First-principles data

Hg4SrBa in P6/mmm
functional: r2SCAN meta-GGA
ε″ (interband, 0.5 eV): 57
ε″ (interband, 0.75 eV): 35
ε″ (interband, 1 eV): 25
ε″ (interband, 1.25 eV): 19
ε″ (interband, 1.5 eV): 19
ε″ (interband, 2 eV): 11

AlRu4Mn3 in Pmmm
functional: r2SCAN meta-GGA
mean Mn Bader volume: 10.0 Å3
mean Ru Bader volume: 17.8 Å3
mean Al Bader volume: 5.4 Å3

Ni2HfLa in P4/mmm
functional: r2SCAN meta-GGA
computed fundamental gap including spin–orbit effects: 0.00 eV

Al3Rh2MnTi3 in P-62m
functional: r2SCAN meta-GGA
stiffness coefficient c11: 292 GPa
stiffness coefficient c12: 139 GPa
stiffness coefficient c13: 96.9 GPa
stiffness coefficient c33: 269 GPa
stiffness coefficient c44: 60.3 GPa

AlAgBr4 in P-42c
functional: r²SCAN+rVV10
mean Ag Bader volume: 24.5 Å3
mean Al Bader volume: 5.4 Å3
mean Br Bader volume: 40.1 Å3

CoNb2Si2 in Immm
functional: r2SCAN meta-GGA
bulk modulus K: 215 GPa

AgCu2Pd5 in I4/mmm
functional: r2SCAN meta-GGA
electronic DOS at the Fermi energy: 0.62 per eV per atom

ScAg2TlF6 in R-3
functional: r2SCAN meta-GGA
EFG tensor eigenvalue Vzz for Tl: 6.00 ×10²¹ V/m²
asymmetry parameter of the electric field gradient at Tl: 0.00
EFG tensor eigenvalue Vzz for Ag: 6.82 ×10²¹ V/m²
asymmetry parameter of the electric field gradient at Ag: 0.00
EFG tensor eigenvalue Vzz for Sc: -0.46 ×10²¹ V/m²
asymmetry parameter of the electric field gradient at Sc: 0.00

Cu7Sr2 in R-3m
functional: r2SCAN meta-GGA
Drude plasma frequency: 3.44 eV
r.m.s. Fermi speed: 4.15 ×10⁵ m/s
ρλ: 21.0 ×10⁻¹⁶ Ω m²
minimum plasma energy ħω_p: 3.38 eV
Drude plasma energy (maximum over directions): 3.54 eV
best-axis ρλ: 17.6 ×10⁻¹⁶ Ω m²

NpLaK2Te4 in P2/m, 237Np Mössbauer spectroscopy
functional: r²SCAN+rVV10
Np isomer shift δ (vs. NpAl2): 25 mm/s

TlPdS2O8 in P-1
functional: r2SCAN meta-GGA
heat of formation: -1.18 eV atom⁻¹

Ce3Sn5 in Cmcm
functional: r2SCAN meta-GGA
Js: 0.18 T
spin polarization ratio at the Fermi level: 29 %

KLiThTe3 in Cmcm
functional: r²SCAN+rVV10
3p orbital population per K atom (occupied states): 6.0
normalized first moment of the occupied K 3p projected density of states about the VBM: -13.46 eV
6d orbital population per Th atom (occupied states): 2.4
5f orbital population per Th atom (occupied states): 0.6
normalized first moment of the occupied Th 5f projected density of states about the VBM: -0.72 eV
5s orbital population per Te atom (occupied states): 1.7

Al6ZnPd2 in C2/m
functional: r2SCAN meta-GGA
bare Drude plasma energy: 5.16 eV
minimum Drude plasma frequency over polarization directions: 4.77 eV
ħω of the lowest plasmon: 16.44 eV
plasmonic quality factor −ε1/ε2 at 633 nm: 0.91
solar absorptance of an opaque sample: 25 %
visible transmittance T_vis at a film thickness of 10 nm: 18 %

La3CaN4 in Pm-3m
functional: r2SCAN meta-GGA
electronic DOS at the Fermi energy: 0.50 per eV per atom

Al5Ir in I4/mcm
functional: r2SCAN meta-GGA
⟨q_Bader⟩(Ir): -5.74 e
⟨q_Bader⟩(Al): 1.15 e

Ba2MnSe3 in Pnma
functional: r²SCAN+rVV10
EFG tensor eigenvalue Vzz for Mn: -1.26 ×10²¹ V/m²
asymmetry parameter of the electric field gradient at Mn: 0.75
magnitude of the Mn quadrupole coupling constant: 10.0 MHz
maximum manganese nuclear quadrupole resonance (NQR) frequency: 2.77 MHz

Ni2La4N in C2/m
functional: r2SCAN meta-GGA
color coordinate L*: 76
a*: -1
b* value: 3
CIELAB chroma C*: 4

LiRhI4 in C2/m
functional: r²SCAN+rVV10
hole eff. mass (b direction): 0.40 m_0
hole effective mass mh* at 27° to the [101] axis: 1.2 m_0
hole effective mass mh* at 6° to the [10−1] axis: 4.0 m_0

SnAl2Sc8 in C2/m
functional: r2SCAN meta-GGA
DOS at the Fermi level (SOC included): 0.61 per eV per atom

Sn4Ni4Sr3 in I-43m
functional: r2SCAN meta-GGA
ε″ (interband, 0.5 eV): 35
ε″ (interband, 0.75 eV): 44
ε″ (interband, 1 eV): 34
ε″ (interband, 1.25 eV): 36
ε″ (interband, 1.5 eV): 23
ε″ (interband, 2 eV): 16

TcNa2F6 in P-3m1
functional: r2SCAN meta-GGA
electron density-of-states effective mass: 21 m_0
CB effective density of states at 300 K: 2.4e+21 cm⁻³
energy difference from the first conduction band to the next with the same spin: 0.00 eV
mh*: 9.5 m_0
hole density-of-states effective mass: 17 m_0
effective density of states in the valence band at 300 K: 1.8e+21 cm⁻³

RbUV2O8 in P-3m1
functional: r²SCAN+U
magnitude of the U spin magnetic moment with spin-orbit coupling: 0.83 μB
net spin moment μS from a spin-orbit calculation: 0.93 μB per formula unit

AlSr3N3 in P63/m
functional: r2SCAN meta-GGA
me*: 0.25 m_0

BaI2O6 in C2/c
functional: HSE06 hybrid DFT
computed energy gap: 5.03 eV

AuCu3Ca4 in Pmm2
functional: r2SCAN meta-GGA
G: 20.7 GPa
Young's modulus: 53.5 GPa
Poisson coefficient: 0.29
theoretical density: 4.72 g/cm3
hydrostatic bulk modulus: 43.0 GPa
universal anisotropy: 0.25

Ga2Y3 in P4/mbm
functional: r2SCAN meta-GGA
4d orbital population per Y atom (occupied states): 1.9
mean energy of the filled yttrium 4d states measured from the Fermi level: -1.25 eV
4s orbital population per Ga atom (occupied states): 1.1
mean energy of the filled gallium 4s states measured from the Fermi level: -6.07 eV
4p orbital population per Ga atom (occupied states): 2.5
mean energy of the filled gallium 4p states measured from the Fermi level: -1.48 eV

Y3Ag3Ga8 in Immm
functional: r2SCAN meta-GGA
ρλ along the worst axis: 49.3 ×10⁻¹⁶ Ω m²

Pd(AsF6)Br in P1
functional: r²SCAN+rVV10
me*: 0.27 m_0

Ir3Y2Si in R-3m
functional: r2SCAN meta-GGA
G: 75.8 GPa
Young's modulus: 201 GPa
Poisson coefficient: 0.32
theoretical density: 12.5 g/cm3
hydrostatic bulk modulus: 188 GPa
universal anisotropy: 1.1

Cd2PdCa in Pnma
functional: r2SCAN meta-GGA
magnitude of the Pd quadrupole coupling constant: 135 MHz
maximum palladium nuclear quadrupole resonance (NQR) frequency: 39.9 MHz
EFG tensor eigenvalue Vzz for Cd: 10.6 ×10²¹ V/m²
asymmetry parameter of the electric field gradient at Cd: 0.77

Sn6NiEr2 in Cmmm, 119Sn Mössbauer spectroscopy
functional: r2SCAN meta-GGA
average isomer shift relative to CaSnO3 or SnO2: 2.06 mm/s